First-principles data

According to TASK, an O interstitial near the Al<sub>2</sub>O<sub>3</sub>/Al<sub>0.25</sub>Ga<sub>0.75</sub>N(0001) interface (4.8 Å into the Al0.25Ga0.75N from interface 1, the Ga face, (0001), of Al0.25Ga0.75N against Al2O3, bonded to 2 Al + 2 Ga at charge +2, bonded to 3 Al at charge -2) (remark: one site in one model; shallow levels aren't counted; includes a wider rearrangement of the stack; the defect moves or rebonds away from this site) has an equilibrium trap charge state with the Fermi level at E<sub>v</sub> of Al<sub>0.25</sub>Ga<sub>0.75</sub>N of 2 e and a stable charge state at the CBM of Al<sub>0.25</sub>Ga<sub>0.75</sub>N of -2 e.
According to HISS, a vacant Al site near the interface of SiO<sub>2</sub> on both polar faces of Al<sub>0.25</sub>Ga<sub>0.75</sub>N (at 3.1 Å into Al<sub>0.25</sub>Ga<sub>0.75</sub>N off interface 1, the Al<sub>0.25</sub>Ga<sub>0.75</sub>N (0001) metal-polar face bordering SiO<sub>2</sub>, with bonds to 4 N) (remark: one site in one model; shallow levels aren't counted; the defect moves or rebonds away from this site; includes a wider rearrangement of the stack; a broken-symmetry spin state) has an equilibrium trap charge state with the Fermi level at E<sub>v</sub> of Al<sub>0.25</sub>Ga<sub>0.75</sub>N of 4 e and a stable charge state at the CBM of Al<sub>0.25</sub>Ga<sub>0.75</sub>N of -3 e.
According to HISS, a Ga vacancy with added 2 H near the interface of Si3N4 on the polar faces of Al0.25Ga0.75N (within Al<sub>0.25</sub>Ga<sub>0.75</sub>N at 3.2 Å from interface 1, formed by Si<sub>3</sub>N<sub>4</sub> and the metal-polar (0001) surface of Al<sub>0.25</sub>Ga<sub>0.75</sub>N) (remark: one site in one model; shallow levels aren't counted) has an equilibrium trap charge state with the Fermi level at E<sub>v</sub> of Al<sub>0.25</sub>Ga<sub>0.75</sub>N of 2 e and a stable charge state at the CBM of Al<sub>0.25</sub>Ga<sub>0.75</sub>N of -1 e.